First-principles data

baddeleyite (zirconia), O-site F, charge 0, spin 1/2, on the O site with 3 Zr at a mean 2.09 Å, about C1 symmetry, nucleus: Zr with 6 O at 2.09 to 2.29 Å and 1 F at 2.22 Å, with the most spin by PBEsol on HSE06 geometries (remark: hardly checked against measurements for such a metal; much of the isotropic part may be the PAW potential's error; the isotropic part is numerically unsure by about 3 MHz; the orbital term is left out, and may be large; the isotropic part lacks core polarization) → isotropic component of the ⁹¹Zr hyperfine tensor 28.4 MHz
Ir(111) surface with a 1/4 ML (2×2) oxygen overlayer in fcc hollow sites, surface Ir atom (bonded to 9 Ir, and to F of the adsorbate; 1.2 Å below the adsorbate-free surface's top heavy atom; one of 2 alike) beside reacted XeF2 (split into Xe (on Ir) and 2 × F (on Ir)), adsorbate coverage of 0.98 per nm² by r²SCAN ΔSCF on r²SCAN+rVV10 geometries (remark: its lab check passed, but had no case like this; other products may be lower) → Ir 4f7/2 core-electron binding energy (CEBE) from EF on a scale anchored to one measured line 60.81 eV, ΔBE(Ir 4f7/2) vs. the substrate peak 0.01 eV, initial-state contribution to the Ir 4f7/2 core-level shift relative to the substrate peak -0.02 eV, final-state term of ΔEB(Ir 4f7/2) relative to the substrate peak 0.03 eV
Q³ α-cristobalite SiO2(101) surface (4.9 SiOH nm⁻²), band of the Ru-C stretch of CH bonded to two C and Ru (one mode per cell) at the reacting site after the step O-H* + RuCp2 → O-Ru(C5H5)* + CpH, lateral cell size 1.6 nm² by r²SCAN+rVV10 (remark: such values missed their lab check in r2SCAN+rVV10; the product may have lower forms; less sure, as it couples to atoms that were held) → harmonic vibrational wavenumber ν̃ 457 cm⁻¹, harmonic freq. (deuterated, H → D) 431 cm⁻¹
the gas-phase reaction Al(CH3CH(CH2)CH3)2(CH3) → Al(CH3CH(CH2)CH3)(CH3)2 + CH3CHCH2 by r²SCAN-D4//PBE0-D3(BJ) (remark: the same calculation in ωB97M-V missed its lab check on main-group barriers) → single-step activation enthalpy at 298 K 127.0 kJ mol⁻¹
polar orthorhombic (Pca21) ZrO2 with Sr on 6.25% of the cation sites and compensating vacancies on 3.12% of the O sites, with the dopants filling adjacent cation planes in turn, normal to the polar phase's b axis, stress-free, Zr30Sr2O62 cell by r²SCAN+rVV10 → calculated density 5.889 g/cm³, effective polar-mode frequency 295 cm⁻¹
H-terminated Si(100)-(2×1), one H per surface dimer atom, Hf(NO3)4 adsorbed, lateral cell area: 1.18 nm² by r²SCAN+rVV10 (remark: not checked against measurements; a lower, reacted state exists) → molecular E_ads, negative for exothermic adsorption -0.54 eV
alpha-alumina, Al-site Nb, 1 × 10^20 defects per cm^3, each with charge -1 and 3 unpaired electrons, no phonon scattering by free carriers by r²SCAN + T-matrix and Boltzmann transport (remark: this method missed its lab check on dopants that give free carriers; the defect's scattering is probably a little low; leaves out scattering by the defect's spin or reorientation) → phonon thermal conductivity normal to the c-axis at 300 K 28.1 W m⁻¹ K⁻¹, lattice contribution to the thermal conductivity in the c direction at 300 K 28.6 W m⁻¹ K⁻¹
the reaction CCHCHCHCHCC* → CCHCHCCHCC* + H* on Ru(10-15) by harmonic transition-state theory on rev-vdW-DF2 (remark: this method missed its lab check on barriers) → log10 of the forward rate constant in s⁻¹ at 200 °C 9.3, log10 of the forward rate constant in s⁻¹ at 300 °C 10.0, log10 of the forward rate constant in s⁻¹ at 400 °C 10.6, log10 of the backward rate constant in site⁻¹ s⁻¹ at 300 °C and unit coverages 5.0
clean Rh(111) surface, O atom (bonded to N) of intact adsorbed NO, adsorbate coverage of 1.01 per nm² by PBEsol ΔSCF on r²SCAN+rVV10 geometries → O 1s core-electron binding energy (CEBE) from EF on a scale anchored to one measured line 530.84 eV
Ti–Au pair (neutral atoms, isolated), lowest potential curve found, separated-atom asymptote set to zero by scalar-relativistic r²SCAN (remark: not checked against measurements) → potential energy of interaction with the atoms 0.3 Å apart 9742.3 eV, potential energy of interaction with the atoms 0.35 Å apart 6520.3 eV, potential energy of interaction with the atoms 0.4 Å apart 4465.7 eV, potential energy of interaction with the atoms 0.45 Å apart 3141.2 eV, potential energy of interaction with the atoms 0.5 Å apart 2273.9 eV, potential energy of interaction with the atoms 0.6 Å apart 1263.9 eV
zinc-blende silicon carbide, C-site Mn, defect charge +2, spin moment 3 μB, off-center Mn in a vacancy-interstitial-like configuration by r²SCAN + T-matrix (remark: not checked against measurements; the defect's scattering is probably a little low; a weak resonance can come from the cell's size; leaves out scattering by the defect's spin or reorientation) → resonance frequency for phonon scattering 3.9 THz
gaseous Ru(PF3)2, name: bis(trifluorophosphine)ruthenium by PBE0-D3(BJ)//ωB97X-D3(BJ) (remark: not checked against measurements; a ground state's spin is unsure) → ionization energy without geometry relaxation 7.79 eV, AIE 7.17 eV, vertical electron affinity 1.41 eV, EA_adiab 1.91 eV